When rhombohedral Ag3K2RbSb2 [R-3m, No. 166] (bands: hse06, direction: fastest, kelvin: 300, field: 100, length: 50) is calculated with ensemble Monte Carlo (on r2SCAN's valleys corrected by HSE06), the maximum drift velocity of electrons is 0.53 10⁷ cm/s, the field at which electrons reach 90% of their maximum velocity is 21 kV/cm, the fall of the electrons' velocity between the field of its maximum and twice that field is 17 %, the drift velocity of electrons at 100 kV/cm is 0.36 10⁷ cm/s, the mean energy of electrons at 100 kV/cm is 0.444 eV and the mean velocity of electrons over their first 50 nm at 100 kV/cm is 0.92 10⁷ cm/s.